When AuAlTeSe (P4/nmm) is calculated with WC, the density of states within about 0.2 eV of the Fermi level is 0.257 states/eV per atom.